First-principles data

At the r²SCAN level, O-substituted AlAs (F-43m, 1.56% O occupancy on the As site, 3.4×10²⁰ cm⁻³) (neutral dopant in a 3m configuration, repeated periodically, cell clamped at the dopant-free r2SCAN lattice) (remark: not checked against measurements) shows an average bond length around O of 2.252 Å, a min. NN distance of O of 1.912 Å, a longest first-neighbour distance around the oxygen atom of 3.272 Å, a magnitude of the O off-centring from the lattice site of 0.71 Å, a net magnetisation per impurity atom of 1 Bohr magnetons and an average distance from the original host atom to its nearest neighbors before substitution of 2.459 Å.
According to r²SCAN, 4H-SiC (P63mc) with O on 2.78% of the C sites (1.3×10²¹ cm⁻³) (periodic array of neutral dopants, site beside 4 Si (quasi-cubic), at the undoped r2SCAN lattice, site symmetry m) (remark: not checked against measurements; another form is close in energy, and other methods may prefer it) has an average bond length around O of 2.034 Å, a min. NN distance of O of 1.676 Å, a longest first-neighbour distance around the oxygen atom of 2.389 Å, a magnitude of the O off-centring from the lattice site of 0.70 Å, an average distance from the original host atom to its nearest neighbors before substitution of 1.887 Å and a mean lattice strain Δa/a on cell relaxation of 0.131 %.
At the r²SCAN level, BN in the cubic F-43m structure with 6.25% of the N atoms replaced by O (5.3×10²¹ cm⁻³) (neutral dopant in a -43m configuration, repeated periodically, cell clamped at the dopant-free r2SCAN lattice) (remark: not checked against measurements) shows an average bond length around O of 1.670 Å, a magnitude of the O off-centring from the lattice site of 0.00 Å and an average distance from the original host atom to its nearest neighbors before substitution of 1.563 Å.
According to r²SCAN, O-doped 3C-SiC (F-43m) with 6.25% of the Si sites substituted (3.0×10²¹ cm⁻³) (periodic array of neutral dopants, at the undoped r2SCAN lattice, site symmetry mm2) (remark: not checked against measurements) has an average bond length around O of 2.006 Å, a min. NN distance of O of 1.557 Å, a longest first-neighbour distance around the oxygen atom of 2.455 Å, a magnitude of the O off-centring from the lattice site of 0.47 Å, a net magnetisation per impurity atom of 2 Bohr magnetons and an average distance from the original host atom to its nearest neighbors before substitution of 1.887 Å.